At the B3LYP-D4/C-PCM level, the aqueous cleavage of the Ge-Si bond of GeH2(SiH3)-SiH3 (a cluster model of SiGe) by HF2⁻ (6 further explicit waters, etchant at 1 mol/L, direct path with no adduct) (remark: this method missed its lab check; ωB97M-V's barriers for Ge and SiGe are far above those from measured etch rates) shows a Gibbs energy rise at 25 °C (between the two points that set ωB97M-V's barrier) of 170.0 kJ/mol. According to ωB97M-V/C-PCM//B3LYP-D4, the aqueous oxidation of the Si-Ge bond of SiH2(GeH3)-GeH3 (a cluster model of SiGe) by H2O2 (6 further explicit waters, etchant at 1 mol/L, an alternative to the lowest path found, one-step oxidation) (remark: this method missed its lab check; a structure keeps a stray imaginary mode; ωB97M-V's barriers for Ge and SiGe are far above those from measured etch rates) has a Gibbs energy barrier at 25 °C (largest rise from the reactants or any minimum reached first) of 137.5 kJ/mol. At the r2SCAN+rVV10 level, the band of the rock of CH3 bonded to N (mixed with the bend of OH bonded to Si; antisymmetric N-C stretch of CH3 bonded to N; the 3rd highest in wavenumber of 3 such; one mode per cell) at the reacting site after the step O-H* + Mo(NMe2)4 → O-Mo(NMe2)3* + HNMe2 on Q³ α-cristobalite SiO2(101) surface (4.9 SiOH nm⁻²) (1.6 nm² cell) (remark: not checked against measurements; the product may have lower forms) shows an infrared intensity (per cell, field normal to the surface) of 16 km/mol. At the harmonic transition-state theory on r2SCAN+rVV10//rev-vdW-DF2 level, the reaction HCOOH* → HCO* + OH* on Ir(111) precovered with 1.9 acac per nm² (1.61 nm² cell, acac: acetylacetonate) (remark: the same calculation in rev-vdW-DF2 missed its lab check on clean surfaces' barriers; any barrier to entering the layer is left out) shows a log10 of the reaction probability per collision from the gas (300 °C, if the layer doesn't block it) of 0.0. According to r2SCAN-D4//ωB97X-D3(BJ), the gas-phase protolysis NiCl2 + PH3 → Ni(PH2)Cl + HCl (remark: the same calculation in ωB97M-V missed its lab check on activation energies; the saddle lies below the separated products) has an activation enthalpy at 298 K (from separated reactants, triplet path) of 62.1 kJ/mol. According to RPBE, tetragonal Al3 V1 [I4/mmm] (D022 structure, in shear on (010) along [100], other stresses relaxed) (remark: not checked against measurements) has an engineering shear strain at the peak stress of 24.5 %. At the rev-vdW-DF2 level, solid Fe(C5Me5)(C4H4N) (C4H4N has SMILES c1cc[n-]c1) (molecular crystal, space group P21/c, 4 formula units per primitive cell, an ordered model of a disordered crystal) (remark: this method missed its lab check on differences between like compounds) shows a change in zero-point energy on sublimation of -3.8 kJ/mol. According to HISS, Fe_Si in β-SiC (net spin 2 μB at charge +2 and 1 μB at charge +1) (remark: the spin is unsure; such values missed their lab check) has a relaxation energy (charge +2, from the geometry of charge +1) of 0.18 eV, a Huang Rhys factor (charge +2, from the geometry of charge +1) of 2.2, an effective phonon energy (charge +2, along the +2/+1 configuration coordinate) of 66 meV, a relaxation energy (charge +1, from the geometry of charge +2) of 0.19 eV, a Huang Rhys factor (charge +1, from the geometry of charge +2) of 2.3 and an effective phonon energy (charge +1, along the +2/+1 configuration coordinate) of 69 meV. According to HSE06 on r2SCAN+rVV10 geometries, a free-standing (001) film of 6 cation layers cut from polar orthorhombic (Pca21) Hf0.5Zr0.5O2 (polar axis c, Hf and Zr in alternate planes, 1×2 cell, with 1 × (O²⁻ added on the positive face and O²⁻ taken off on the negative face) per 53 Å² cell) (remark: not checked against measurements; it may have no barrier to the lower form; rough, as the bare film leaves this phase; only metastable) has an energy change from the bare film (per pair of charges put on the faces, negative if favorable) of 3.069 eV. According to HSE, the V_O + 2F defect close to the HfO2/Ge(001) interface (0.4 Å into the amorphous HfO2 from interface 1, the upper (001) face of Ge against HfO2) (remark: one site in one model; includes a wider rearrangement of the stack; not checked against measurements) has a binding energy (positive if bound) relative to 2 free F atoms (charge 0 before and after) of 10.16 eV, a binding energy (positive if bound) relative to 2 free F atoms (charge -1 before and after) of 10.08 eV, a binding energy (positive if bound) relative to 2 free F atoms (charge -2 before and after) of 10.04 eV, a binding energy (positive if bound) relative to 2 free F atoms (Fermi level at the VBM of Ge) of 10.16 eV, a binding energy (positive if bound) relative to 2 free F atoms (Fermi level at mid-gap of Ge) of 10.16 eV and a binding energy (positive if bound) relative to 2 free F atoms (Fermi level at the CBM of Ge) of 10.16 eV. At the rev-vdW-DF2 level, an ordered monolayer of the thiol C11H24OS (R-SH → RS* + H*, R = 11-hydroxyundecyl, H* on a surface anion) on clean AlN(10-10) surface (2.59 molecules per nm², 2 per cell) (remark: this kind of calculation missed its lab check) shows a monolayer thickness (from the uncoated surface's top atom to the molecules', not counting H) of 8.9 Å. According to transition-state theory on r2SCAN+rVV10, a single W adatom on Ru(0001) with Cu in a quarter of its top layer (remark: not checked against measurements; the program warned about an electronic state; the slab's magnetism may be an artefact; the added element's arrangement is assumed) has a rate per path of hopping in the easiest direction (25 °C) of 9.1e-13 s⁻¹, a rate per path of hopping in the easiest direction (100 °C) of 7.6e-08 s⁻¹, a rate per path of hopping in the easiest direction (250 °C) of 0.031 s⁻¹ and a rate per path of hopping in the easiest direction (400 °C) of 39 s⁻¹. According to PBEsol on HSE06 geometries, B on Si's site next to N on O's site in HfSiO4 [I41/amd] (charge -1, spin 1/2, about Cs symmetry, nucleus: B with 3 O at 1.50 to 1.51 Å and 1 N at 1.55 Å, part of the defect, 1.55 Å from the atom with the most spin) has an isotropic ¹¹B hyperfine coupling a of -19.1 MHz, an axial ¹¹B hyperfine coupling b (A∥ = a + 2b) of 2.78 MHz, a quadrupole coupling eQVzz/h of ¹¹B of -0.63 MHz and a net spin on the atom (in its Voronoi cell) of 0.001 electrons. At the r²SCAN level, an O atom (bonded to 2 Ga and 1 Zn; 3.10 Å from the defect) at interstitial H (charge +1; as a hydroxyl; nearest metals Zn at 2.4 Å, Zn at 2.5 Å, Zn at 2.6 Å, Ga at 2.9 Å and Zn at 3.2 Å) in amorphous multicomponent oxide with In, Ga and Zn cations in a mole ratio of 2:1:3 (remark: not checked against measurements; a learned potential made the glass; includes a lasting rearrangement of the glass; without the cell's charged background, about 0.2 eV higher per unit of positive charge; with the core hole its sign may differ) shows an initial-state O 1s binding-energy shift (relative to its element's mean in the defect-free film) of 0.29 eV and an initial-state O 1s binding-energy shift (relative to the same atom without the defect) of -0.04 eV. According to ωB97M-V//ωB97X-D3(BJ), the reactant complex of the gas-phase protolysis MoCl2F3 + HF → MoClF4 + HCl (doublet) (remark: not checked against measurements) has an enthalpy at 298 K relative to the separated reactants of -37.1 kJ/mol. According to HSE06 on r2SCAN geometries, a Ga atom (bonded to 4 O; to 5 O without the defect; 2.13 Å from the defect) at an O vacancy (charge +2; the missing O was bonded to 3 Ga; nearest metals Ga at 2.1 Å, Ga at 2.3 Å, Ga at 2.7 Å, Ga at 2.7 Å and Ga at 3.8 Å) in amorphous In-Ga mixed oxide with a molar In-to-Ga ratio of 1:5 (remark: such values missed their lab check; a learned potential made the glass) has a quadrupole coupling C_Q of ⁷¹Ga of -19.9 MHz.